Calculated properties

Cu2ZnSnS2TeSe in Cm; rev-vdW-DF2 (remark: doubtful: it includes the strain energy of another functional's geometry); energy of mixing ΔE_mix (reference states: Cu2ZnSnS2Se2 and Cu2ZnSnS2Te2, both in space group Fmm2): 1.525 meV atom⁻¹